single Bi atom adsorbed at a close-packed step of Pt(100) by transition-state theory on r²SCAN+rVV10 (remark: this method missed its lab check on barriers; the program warned about an electronic state) => per-path rate constant for adatom hopping on the terrace at 25 °C 2.5e-06 s⁻¹, per-path rate constant for adatom hopping on the terrace at 100 °C 0.0098 s⁻¹, per-path rate constant for adatom hopping on the terrace at 250 °C 120 s⁻¹, per-path rate constant for adatom hopping on the terrace at 400 °C 22000 s⁻¹